DFT results

Pt5LaSi2 (space group Immm) / r2SCAN / real dielectric function ε1(633 nm): 0.24 / imaginary permittivity ε″ at 633 nm: 20
Ba5P9 (space group Fdd2) / r2SCAN+rVV10 / average interband dielectric loss factor ε″ over the 800–2500 nm band: 3.0
Cu4SiP10 (space group R3m) / r2SCAN (remark: metallic, and in good metals electrons carry most of the heat) / B/G: 1.35 / speed of longitudinal sound waves: 6.59 km s⁻¹ / vt: 4.03 km s⁻¹ / Debye velocity: 4.44 km s⁻¹ / Debye characteristic temperature: 518 K / κ_min: 1.2 W/mK
SrSbS2F (space group P4/nmm) / r2SCAN+rVV10 shifted to the HSE06 gap / static index of refraction (electronic only): 4.58 / electronic dielectric constant: 21.0 / optical anisotropy Δn in the long-wavelength limit: 2.845 / Δn at 589 nm: 0.701 / direct absorption edge (α = 1 μm⁻¹): 0.47 eV / calculated absorption threshold measured from the band-gap energy: 0.00 eV
VKCl3 (space group P63/mmc) / r2SCAN+U+rVV10 / minimum vanadium–chlorine bond distance d_min: 2.47 Å / minimum potassium–chlorine bond distance d_min: 3.44 Å
BaCuF6 (space group R-3m) / r2SCAN / real dielectric function ε1(633 nm): 3.8 / imaginary permittivity ε″ at 633 nm: 1.6
MoLiKCl6 (space group Cc) / r2SCAN+U+rVV10 / minimum molybdenum–chlorine bond distance d_min: 2.36 Å / minimum lithium–chlorine bond distance d_min: 2.48 Å / minimum potassium–chlorine bond distance d_min: 3.05 Å
CoMgP2O7 (space group C2) / r2SCAN+U / energy above the convex hull: 5 meV/atom / crystallographic density Dx: 3.61 g/cm³